Calculated properties

Within DD-r²SCAN, Ti-site Hg (HgTi) in tetragonal SrTiO₃ (space group I4/mcm) (net magnetization 0 μB (q = +2), 1 μB (q = +1)) (remark: one charge is never the lowest (negative U); depends on the cell's size; may include a distortion of the host itself; such values missed their lab check) is found to have a relaxation energy (charge +2, from the geometry of charge +1) of 1.08 eV, a Huang Rhys factor (charge +2, from the geometry of charge +1) of 20, an effective phonon energy (charge +2, along the +2/+1 configuration coordinate) of 47 meV, a relaxation energy (charge +1, from the geometry of charge +2) of 1.26 eV, a Huang Rhys factor (charge +1, from the geometry of charge +2) of 22 and an effective phonon energy (charge +1, along the +2/+1 configuration coordinate) of 51 meV.

C on La's site in hexagonal La2O3 (space group P-3m1) (net spin 1 μB at charge -4 and 0 μB at charge -5) was studied in HSE (remark: the same atoms are lower as another defect; an unsure charge correction; such values missed their lab check), where its relaxation energy (charge -4, from the geometry of charge -5) equals 1.04 eV, its Huang Rhys factor (charge -4, from the geometry of charge -5) equals 49, its effective phonon energy (charge -4, along the -4/-5 configuration coordinate) equals 17 meV, its relaxation energy (charge -5, from the geometry of charge -4) equals 0.97 eV, its Huang Rhys factor (charge -5, from the geometry of charge -4) equals 36 and its effective phonon energy (charge -5, along the -4/-5 configuration coordinate) equals 21 meV.

The complex formed by Si-site Zr and the Li interstitial (Zr_Si–Liᵢ) in alpha-quartz SiO₂ (net magnetization 0 μB (q = +1), 1 μB (q = 0)) was studied in HSE (remark: such values missed their lab check), where its relaxation energy (charge +1, from the geometry of charge 0) equals 1.26 eV, its Huang Rhys factor (charge +1, from the geometry of charge 0) equals 34, its effective phonon energy (charge +1, along the +1/0 configuration coordinate) equals 30 meV, its relaxation energy (charge 0, from the geometry of charge +1) equals 1.23 eV, its Huang Rhys factor (charge 0, from the geometry of charge +1) equals 32 and its effective phonon energy (charge 0, along the +1/0 configuration coordinate) equals 31 meV.

Within DD-r²SCAN, Bi on Ge's site next to S on Ge's site in diamond-cubic Ge (space group Fd-3m) (net spin 1 μB at charge 0 and 0 μB at charge -1) (remark: it has rearranged away from the named sites; one charge is never the lowest (negative U); such values missed their lab check) is found to have a relaxation energy (charge 0, from the geometry of charge -1) of 0.31 eV, a Huang Rhys factor (charge 0, from the geometry of charge -1) of 53, an effective phonon energy (charge 0, along the 0/-1 configuration coordinate) of 6 meV, an effective phonon energy (charge -1, along the 0/-1 configuration coordinate) of 12 meV and an emission width at 0 K (hole capture at charge -1) of 0.11 eV.

Ga-site Co (CoGa) in β-Ga₂O₃ (space group C2/m) (Ga site surrounded by 6 O atoms averaging 2.00 Å away, m_tot(q = +1) = 1 μB, m_tot(q = 0) = 0 μB) was studied in DD-r²SCAN (remark: the spin is unsure; a lower electronic state was found; such values missed their lab check), where its relaxation energy (charge +1, from the geometry of charge 0) equals 0.69 eV, its Huang Rhys factor (charge +1, from the geometry of charge 0) equals 11, its effective phonon energy (charge +1, along the +1/0 configuration coordinate) equals 52 meV, its relaxation energy (charge 0, from the geometry of charge +1) equals 0.73 eV, its Huang Rhys factor (charge 0, from the geometry of charge +1) equals 12 and its effective phonon energy (charge 0, along the +1/0 configuration coordinate) equals 54 meV.

Within HSE, the complex formed by Zn-site Ag and a missing Zn atom (AgZn–VZn) in wurtzite ZnO (net magnetization 1 μB (q = 0), 0 μB (q = -1)) (remark: a lower electronic state was found; such values missed their lab check) is found to have a relaxation energy (charge 0, from the geometry of charge -1) of 0.63 eV, a Huang Rhys factor (charge 0, from the geometry of charge -1) of 19, an effective phonon energy (charge 0, along the 0/-1 configuration coordinate) of 27 meV, a relaxation energy (charge -1, from the geometry of charge 0) of 0.89 eV, a Huang Rhys factor (charge -1, from the geometry of charge 0) of 23 and an effective phonon energy (charge -1, along the 0/-1 configuration coordinate) of 33 meV.

Within HISS, the Ru interstitial (Ruᵢ) in 4H-SiC (space group P6₃mc) (spin magnetic moments of 1 and 0 μB in charge states +1 and 0, respectively, metastable in charge state +1) (remark: one charge is never the lowest (negative U); such values missed their lab check) is found to have a relaxation energy (charge +1, from the geometry of charge 0) of 0.46 eV, a Huang Rhys factor (charge +1, from the geometry of charge 0) of 7.9, an effective phonon energy (charge +1, along the +1/0 configuration coordinate) of 52 meV, a relaxation energy (charge 0, from the geometry of charge +1) of 0.52 eV, a Huang Rhys factor (charge 0, from the geometry of charge +1) of 8.2 and an effective phonon energy (charge 0, along the +1/0 configuration coordinate) of 58 meV.

Within HISS, Zr-site La (LaZr) in zircon (ZrSiO₄) (net magnetization 2 μB (q = +1), 1 μB (q = 0)) (remark: from an extrapolated curve; such values missed their lab check) is found to have a relaxation energy (charge +1, from the geometry of charge 0) of 1.30 eV and a Huang Rhys factor (charge +1, from the geometry of charge 0) of 29.